Simulation summary

PBEsol run on Ba2HfFeO6 (space group Fm-3m) finished: electronic density of states near the Fermi level (within about 0.2 eV) = 0.400 states/eV per atom, spin polarisation near the Fermi level = -99.93 %, maximum spin magnetic moment on a single atom = 1.607 μB
rev-vdW-DF2 run on Ga3NAs2 (space group #44) finished: electronic density of states near the Fermi level (within about 0.2 eV) = 0.034 states/eV per atom